Calculations on BiSbSeTe2 (P2_1/m) (+1.6% biaxial strain in the (010) plane) with HSE06+D3(BJ) yield a computed band-gap energy of 0.39 eV.